{"compound": "orthorhombic CsKLi2Cl4", "space_group": "Cmmm, no. 65", "method": "HISS+SOC", "remark": "doubtful: the cell and its end members may not have kept one structure", "enthalpy of mixing ΔH_mix from the Cmmm end members CsK3Cl4 and CsLi3Cl4 [meV/atom]": 118.0}